{"compound": "sphalerite zinc(II) selenide", "system": "selenium interstitial (Se_i), most favourable atomic arrangement for each defect charge", "method": "DD-r2SCAN", "remark": "not checked against measurements", "relaxation volume (charge 0) [Å³]": 29.2, "slope of the formation energy with tensile biaxial strain in the (001) plane (charge 0, minimum over orientations) [meV/%]": -158, "slope of the formation energy with tensile biaxial strain in the (001) plane (charge 0, maximum over orientations) [meV/%]": -48, "slope of the formation energy with tensile strain under uniaxial stress along [110] (charge 0, minimum over orientations) [meV/%]": -80, "slope of the formation energy with tensile strain under uniaxial stress along [110] (charge 0, maximum over orientations) [meV/%]": -24}
{"compound": "amorphous InZnO_x (In/Zn = 2/1)", "system": "In atom (neighbours O at 2.09, 2.12, 2.14 and 2.19 Å; H at 2.35 Å; nearest metal Zn at 3.11 Å; 2.16 Å from the defect) at an O vacancy holding one H (charge 0; as H on metal; the missing O was bonded to 2 In and 1 Zn; nearest metals In at 2.1 Å, In at 2.2 Å, Zn at 2.8 Å, In at 3.5 Å and Zn at 3.7 Å)", "method": "r²SCAN", "remark": "not checked against measurements; a learned potential made the glass; it may ionize in a larger cell; this method's Ga and In couplings were 30 to 70% too small in two measured radicals; the isotropic part lacks core polarization; this form is never the stable one in HSE06", "isotropic ¹¹⁵In hyperfine coupling [MHz]": 171, "principal ¹¹⁵In hyperfine value (smallest in size) [MHz]": 165, "principal ¹¹⁵In hyperfine value (middle in size) [MHz]": 166, "principal ¹¹⁵In hyperfine value (largest in size) [MHz]": 181}
{"compound": "amorphous GaZnO_x (Ga/Zn = 5/1)", "system": "O atom (of a hydroxyl; neighbours Ga at 1.92 Å (which has 5 O), Ga at 1.95 Å (4 O); H at 0.989 Å; 0.99 Å from the defect) at interstitial H (charge +1; as a hydroxyl; nearest metals Ga at 2.4 Å, Ga at 2.4 Å, Ga at 2.4 Å, Ga at 2.5 Å and Ga at 2.9 Å)", "method": "r2SCAN with a full core hole", "remark": "such values missed their lab check; a learned potential made the glass", "shift of the onset of the O K-edge absorption (relative to the same atom without the defect) [eV]": 1.93, "shift of the centroid of the O K-edge absorption (relative to the same atom without the defect) [eV]": 0.71}
{"compound": "(0001)-oriented wurtzite ZnO between short-circuited nitrogen-terminated HfN(111) electrodes", "system": "monodomain film of 8 cation layers, rocksalt HfN electrodes strained to the film lattice, sharp interfaces, layer index increasing along P", "method": "r2SCAN+rVV10", "remark": "not checked against measurements; an electrode reconstructed", "mean cation Bader charge in cation plane 7 [e]": 1.27, "mean cation Bader charge in cation plane 8 [e]": 1.24}
{"compound": "monoclinic hafnium dioxide", "system": "silicon–lutetium complex (Si_Hf–Lu_Hf), charge 0, spin 1/2, about C1 symmetry, nucleus: O with 3 Hf at 2.05 to 2.12 Å, 2.72 Å from the atom with the most spin", "method": "r2SCAN on HSE06 geometries", "remark": "a lower, rearranged state exists; in a test radical the isotropic part was over 25% off the all-electron value", "isotropic ¹⁷O hyperfine coupling a [MHz]": -4.55, "axial ¹⁷O hyperfine coupling b (A∥ = a + 2b) [MHz]": -3.33}
{"compound": "thermal ALD of Pt on Pt(111) from Pt(acac)2, then O3, then H2", "system": "doses: 10 Pa for 2 s then 100 Pa for 10 s then 100 Pa for 10 s, with 5 s purges, acac: acetylacetonate", "method": "a mean-field microkinetic model on RPBE//rev-vdW-DF2 (worse than guessing on published processes)", "remark": "this model missed its lab check; the model has no sink for the precursor's carbon, so any that stays limits growth; etching; that may be false, as this functional puts deposition too far uphill; the outcome rests on a by-product's vapour pressure, which is very unsure; etching may be this functional's error", "net Pt growth per cycle (100 °C) [atoms/nm²]": -1.1, "net Pt growth per cycle (200 °C) [atoms/nm²]": -21000, "net Pt growth per cycle (300 °C) [atoms/nm²]": -4.6e+06}
{"compound": "diamond (carbon)", "system": "oxygen–magnesium complex (O_C–Mg_C), charge -1, spin 1/2, about Cs symmetry, nucleus: C with 4 C at 1.50 to 1.56 Å, 1.5 Å from the atom with the most spin", "method": "r2SCAN on HSE06 geometries", "remark": "in a test radical the isotropic part was over 25% off the all-electron value", "isotropic ¹³C hyperfine coupling a [MHz]": -21.8, "axial ¹³C hyperfine coupling b (A∥ = a + 2b) [MHz]": -0.67}
{"compound": "bare monoclinic ZrO2(-111)", "system": "ordered monolayer of C6H6O (R-OH → RO* + H*, R = phenyl, H* on a surface anion), 4.51 molecules per nm², 2 per cell", "method": "rev-vdW-DF2", "remark": "this kind of calculation missed its lab check; such tilts were far too large", "mean tilt of the tails from the surface normal [degrees]": 27}
{"compound": "an extra Li atom in amorphous HfAl2O5", "system": "charge +1, Fermi level at mid-gap, mean over cells' lowest sites", "method": "PBEsol on r2SCAN geometries", "remark": "not checked against measurements; a learned potential made the glass; the glass settled further in some cells", "solution energy (against bulk Li) [eV]": -2.27, "solution energy (against a free Li atom) [eV]": -3.95}
{"compound": "amorphous mixed oxide of indium, gallium and zinc in the atomic proportions 3:2:1", "system": "sample 8, generated by quenching, no defect introduced", "method": "HSE06 ΔSCF on r2SCAN geometries", "remark": "such values missed their lab check; a learned potential made the glass", "change in the mean binding-energy difference O 1s less In 3d (relative to crystalline In2O3) [eV]": 0.17, "change in the mean binding-energy difference O 1s less Ga 2p (relative to crystalline β-Ga2O3) [eV]": -0.26, "change in the mean binding-energy difference O 1s less Zn 2p (relative to crystalline ZnO) [eV]": -0.22}
{"compound": "Na/B co-doped rocksalt ZnO with 4.17% Na and 4.17% B on the cation sites", "system": "fully relaxed, single Zn44Na2B2O48 SQS", "method": "r2SCAN+rVV10", "mean Bader charge of Zn [e]": 1.33, "mean Bader charge of B [e]": 2.41, "mean Bader charge of Na [e]": 0.85, "mean Bader charge of O [e]": -1.35}
{"compound": "gaseous HfCl2(NMe2)2", "system": "name: dichlorobis(dimethylamido)hafnium", "method": "G0W0@ωB97X-D3(BJ)//ωB97X-D3(BJ)", "remark": "not checked against measurements", "binding energy of occupied level 13 (counted from the highest, with levels of like energy grouped) [eV]": 15.9, "binding energy of occupied level 14 (counted from the highest, with levels of like energy grouped) [eV]": 16.3, "binding energy of occupied level 15 (counted from the highest, with levels of like energy grouped) [eV]": 20.3, "binding energy of occupied level 16 (counted from the highest, with levels of like energy grouped) [eV]": 23.3, "binding energy of occupied level 17 (counted from the highest, with levels of like energy grouped) [eV]": 23.9, "binding energy of occupied level 18 (counted from the highest, with levels of like energy grouped) [eV]": 27.5}
{"compound": "ZnSe (F-43m) with P on 6.25% of the Se sites (1.4×10²¹ cm⁻³)", "system": "periodic array of neutral dopants, at the undoped r2SCAN lattice, no spin-orbit coupling", "method": "TASK on r2SCAN geometries", "remark": "not checked against measurements", "Fermi level below the valence band edge [eV]": 0.179, "Fermi level below the conduction band edge [eV]": 2.933}
{"compound": "β-gallia", "space_group": "C2/m", "system": "hydrogen–lithium complex (H_i–Li_Ga), Ga site, CN = 4 (O), d_avg = 1.84 Å, M = 1 μB (q = 0), 0 μB (q = -1)", "method": "DD-r2SCAN", "remark": "such values missed their lab check", "relaxation energy (charge 0, from the geometry of charge -1) [eV]": 1.30, "Huang Rhys factor (charge 0, from the geometry of charge -1)": 30, "effective phonon energy (charge 0, along the 0/-1 configuration coordinate) [meV]": 38, "relaxation energy (charge -1, from the geometry of charge 0) [eV]": 1.46, "Huang Rhys factor (charge -1, from the geometry of charge 0)": 30, "effective phonon energy (charge -1, along the 0/-1 configuration coordinate) [meV]": 44}
{"compound": "amorphous In-Ga-Zn oxide (In:Ga:Zn = 1:3:6)", "system": "Ga atom (neighbours O at 1.80, 1.80 and 1.83 Å; H at 1.69 Å; nearest metal Ga at 3.04 Å; 1.69 Å from the defect) at an O vacancy holding two H (charge +2; as one H on metal and a hydroxyl; the missing O was bonded to 2 Ga and 1 Zn; nearest metals Ga at 1.8 Å, Ga at 1.9 Å, Zn at 2.6 Å, Zn at 3.2 Å and Ga at 3.4 Å)", "method": "r²SCAN", "remark": "not checked against measurements; a learned potential made the glass; without the cell's charged background, about 0.2 eV higher per unit of positive charge; with the core hole its sign may differ", "initial-state Ga 1s binding-energy shift (relative to its element's mean in the defect-free film) [eV]": 0.38, "initial-state Ga 1s binding-energy shift (relative to the same atom without the defect) [eV]": 0.85}
{"compound": "amorphous mixed oxide of indium, gallium and zinc in the atomic proportions 4:2:3", "system": "O atom (bonded to 4 Zn; 2.75 Å from the defect) at an O vacancy with one H 3.7 Å away (charge -1; as H on metal; the missing O was bonded to 1 In, 1 Ga and 2 Zn; the metals nearest to the vacant site are Zn at 1.6 Å, In at 2.0 Å, In at 2.2 Å, Zn at 2.3 Å and Ga at 3.0 Å)", "method": "HSE06 on r2SCAN geometries", "remark": "such values missed their lab check; a learned potential made the glass; it may ionize in a larger cell; metals trap two of the electrons, and in HSE06 such forms are almost never as stable as charge +1", "quadrupole coupling C_Q of ¹⁷O [MHz]": 0.52}